According to r²SCAN, YZn3 (Pnma) has a relative increase in electrical resistivity with temperature at 300 K of 0.35 % per K, a specific electrical resistance at 77 K of 6.6 micro-ohm cm, a 300 K resistivity of a 8 nm line along the most conductive of the three axes of 45 micro-ohm cm, a current-weighted average electron MFP ⟨ℓ⟩ at 300 K of 5.4 nm, a Drude momentum relaxation time at 300 K of 9.7 fs and an electronic heat conductivity λ_e at 300 K by the Wiedemann–Franz–Lorenz law of 20 W/m·K.
At the r²SCAN with spin–orbit coupling level, hole carriers in Rh2Se3 (Pbcn) (remark: The undoped crystal's own electrons and holes change the coefficient by 10 μV/K or more up to 10²⁰ per cm³ at 300 K, up to 10²⁰ at 600 K and up to 10²¹ at 900 K, and the second set's often at heavier doping and lower temperature too. Those values, of which some even have their sign reversed, hang on the overlap, and on giving electrons and holes the same relaxation time. r2SCAN can close a real gap. HSE06 gives these bands a gap of 0.20 eV) shows a Seebeck coefficient α for a doping density of 1e+18/cm³ at 600 K of -8 μV/K, a Seebeck coefficient α for a doping density of 1e+19/cm³ at 600 K of -6 μV/K, a Seebeck coefficient α for a doping density of 1e+20/cm³ at 600 K of 16 μV/K and a Seebeck coefficient α for a doping density of 1e+21/cm³ at 600 K of 90 μV/K.
At the r²SCAN level, Ag3Ga2AlSe6 (I-4) shows a maximum e_31,f of 0.30 C/m² and an energy harvesting figure of merit in the optimum orientation of 1.0 GPa.
According to r²SCAN with spin–orbit coupling, mobile electrons in NaPt3O4 (Pm-3n) (remark: The undoped crystal's own electrons and holes change the coefficient by 10 μV/K or more up to 10²¹ per cm³ at 300 K, up to 10²¹ at 600 K and up to 10²¹ at 900 K, and the second set's often at heavier doping and lower temperature too. Those values, of which some even have their sign reversed, hang on the overlap, and on giving electrons and holes the same relaxation time. r2SCAN can close a real gap) has a Seebeck coefficient α for a doping density of 1e+18/cm³ at 900 K of 11 μV/K, a Seebeck coefficient α for a doping density of 1e+19/cm³ at 900 K of 11 μV/K, a Seebeck coefficient α for a doping density of 1e+20/cm³ at 900 K of 11 μV/K and a Seebeck coefficient α for a doping density of 1e+21/cm³ at 900 K of 17 μV/K.
According to r²SCAN+U, Fe2MoO4 (C2/m) (temperature: 600 K) has a κ_ph of 8.6 W/m·K, a lattice thermal conductivity κ_l in the absence of isotopic disorder of 8.6 W/m·K, a phonon thermal conductivity κ_ph in grains of size 100 nm of 5.7 W/m·K, a lattice contribution to the thermal diffusivity of 2.5 mm²/s, a constant-volume volumetric heat capacity ρc_v of 3.38 MJ/(m³ K) and a mode-heat-capacity-weighted average anharmonic linewidth as a percentage of frequency of 2.6.
According to r²SCAN+U, FeOsO4 (I41md) (at 300 K) has a frequency at 50% cumulative lattice thermal conductivity of 74 cm^-1 and a frequency at 90% cumulative lattice thermal conductivity of 169 cm^-1.
At the HSE06 with spin–orbit coupling level, hole carriers in thortveitite-type Y2Si2O7 shows a Seebeck coefficient α for a doping density of 1e+18/cm³ at 300 K of 687 μV/K, a Seebeck coefficient α for a doping density of 1e+19/cm³ at 300 K of 489 μV/K, a Seebeck coefficient α for a doping density of 1e+20/cm³ at 300 K of 294 μV/K and a Seebeck coefficient α for a doping density of 1e+21/cm³ at 300 K of 123 μV/K.
At the r²SCAN+rVV10 level, Al3AsSe3 (Cm) shows a volume of 24.2 Å³/atom.